| compound | functional | remark | adsorption energy at the most stable site, relative to the isolated atom (positive = bound) [eV] | E_TS − E_free atom for penetration through the sheet [eV] | energy relative to an adatom on the pristine sheet at its deepest site [eV] | energy relative to an adatom on the pristine sheet at the transition state for passing through [eV] |
|---|---|---|---|---|---|---|
| single Nb adatom on suspended graphene containing a divacancy with its 4 edge atoms alternately replaced by N and O | RPBE on r²SCAN+rVV10 geometries | the same calculation in r2SCAN+rVV10 missed its lab check | 5.73 | -2.79 | -5.01 | -2.06 |